DFT results

1. Al2PSb (P3m1), (11-20) surface, 6.1 Å film: MACE-MPA-0+D3(BJ) (machine-learned potential) surface energy γ 0.68 J/m^2
2. GeSiO₄ (P2₁, #4), (001) surface plane, d_slab = 21.4 Å: SevenNet-0 (machine-learned potential) surface energy γ 1.44 J/m^2
3. TiPtSi (F4̄3m, #216), (110) surface plane, d_slab = 10.4 Å: PET-MAD-S 1.6 (machine-learned potential) surface energy γ 2.24 J/m^2
4. Ag₂TaNbO₆ (R3̄, #148), (112̄0) surface plane, d_slab = 5.5 Å: LDA (remark: doubtful: it includes the strain energy of another functional's geometry) surface energy γ 1.07 J/m^2
5. SnPb₂Se₂Te (Immm, #71), (100) surface plane, d_slab = 6.5 Å: WC (remark: doubtful: it includes the strain energy of another functional's geometry) surface energy γ 0.55 J/m^2
6. HfTiO₄ (I4̄m2, #119), (100) surface plane, d_slab = 5.9 Å: GGA-PBE surface energy γ 0.73 J/m^2
7. CoNiB (Ima2, #46), (010) surface plane, d_slab = 4.9 Å: r²SCAN (remark: doubtful: it includes the strain energy of another functional's geometry) surface energy γ 2.92 J/m^2
8. In₂Ga₂AlP₅ (R3m, #160), (112̄0) surface plane, d_slab = 7.9 Å: revPBE+D3(BJ) (remark: doubtful: it includes the strain energy of another functional's geometry) surface energy γ 1.01 J/m^2
9. rock-salt BaS (Fm3̄m, #225), (110) surface plane, d_slab = 8.9 Å: GGA-PBE (remark: doubtful: it includes the strain energy of another functional's geometry) surface energy γ 0.65 J/m^2
10. A-type Ce₂O₃, (0001) surface plane, d_slab = 11.9 Å: PET-OMat-S (machine-learned potential) surface energy γ 0.63 J/m^2
11. HP3-SiS₂, (110) surface plane, d_slab = 6.0 Å: SevenNet-l3i5 (machine-learned potential) surface energy γ 0.50 J/m^2
12. NiAl (R3̄m, #166), (101̄0) surface plane, d_slab = 6.3 Å: MACE-MPA-0 (machine-learned potential) surface energy γ 1.40 J/m^2
13. SnGeTe2 (Cm), (010) surface, 8.5 Å film: LDA surface energy γ 0.39 J/m^2
14. SnGeSeTe (R3m, #160), (112̄0) surface plane, d_slab = 4.2 Å: GGA-PBE (remark: doubtful: it includes the strain energy of another functional's geometry) surface energy γ 0.17 J/m^2
15. Ga₂AlAs₂Sb (I4̄m2, #119), (100) surface plane, d_slab = 4.2 Å: vdW-DF-cx (remark: doubtful: it includes the strain energy of another functional's geometry) surface energy γ 0.64 J/m^2
16. ε-Mn, (0001) surface plane, d_slab = 16.1 Å: LDA (remark: doubtful) surface energy γ 3.40 J/m^2
17. RuIr (P-6m2), (11-20) surface, 9.5 Å film: LDA (remark: doubtful: it includes the strain energy of another functional's geometry) surface energy γ 4.28 J/m^2
18. Al₂Ga₃P₅ (I4̄m2, #119), (100) surface plane, d_slab = 7.8 Å: PET-OMat-S+D3(BJ) (machine-learned potential) surface energy γ 1.08 J/m^2
19. α-Zr (P6₃/mmc, #194), (0001) surface plane, d_slab = 7.7 Å: RPBE surface energy γ 1.51 J/m^2; vs expt.: Zr (α (hcp), P63/mmc): mean surface energy 1.9 J/m²
20. In₄AlP₃As₂ (R3m, #160), (112̄0) surface plane, d_slab = 6.2 Å: GGA-PBE (remark: doubtful: it includes the strain energy of another functional's geometry) surface energy γ 0.58 J/m^2
21. RbCuTe (P4/nmm, #129), (100) surface plane, d_slab = 9.4 Å: GGA-PBEsol (remark: doubtful: it includes the strain energy of another functional's geometry) surface energy γ 0.21 J/m^2
22. CsCl-type HfCo, (110) surface plane, d_slab = 11.2 Å: GGA-PBE surface energy γ 1.72 J/m^2
23. CoNiSi₂ (Pmc2₁, #26), (110) surface plane, d_slab = 8.2 Å: SevenNet-0 (machine-learned potential) surface energy γ 1.26 J/m^2
24. rutile GeO2 (P42/mnm), (100) surface, 8.9 Å film: r²SCAN surface energy γ 1.19 J/m^2